Computed values

W [Im-3m], ordered alloy with Hf on 1 of 16 W sites, neutral W15Hf cell of symmetry Pm-3m, in tension along [100], other stresses relaxed by PBEsol (remark: not checked against measurements; earlier instabilities weren't tested; too small to tell from the k-mesh's error) -> relative change in ideal tensile strength (ITS) compared with the undoped material -1.7 %